First-principles data

Compound  Case  Method  Remark  d(B–Ge) at the TS (bond formed) [Å]  d(H–Ge) at the TS (bond formed) [Å]  Transition-state interatomic distance of the B–H bond broken in the reaction [Å]  Lower bound on ν‡ (imaginary mode, absolute value) [cm^-1]
H-covered Si(001)-(2×1) with rebonded SB step edges, apart from the reacting sites  reaction BH3(g) → BH2* + H* (dissociative adsorption) at two neighbouring rebonded atoms at a step's foot (bare Ge and bare Ge), surface cell area 4.73 nm²  r2SCAN+rVV10  the saddle covers only a later part of the step  2.10  1.64  1.72  324
clean Ge(001)-2×1  reaction BH3(g) → BH2* + H* (dissociative adsorption) at neighbouring atoms of two dimers in one row (bare Ge and bare Ge), 2.56 nm² cell  r2SCAN+rVV10  -  2.09  1.63  1.89  471
clean (2×1)-reconstructed Ge0.875Sn0.125(001) under −1.9% epitaxial strain, matched to Ge  reaction BH3(g) → BH2* + H* (dissociative adsorption) at the two atoms of one dimer (bare Ge and bare Ge), surface cell area 2.56 nm²  r2SCAN+rVV10  one random arrangement of the alloy  2.02  1.58  1.94  352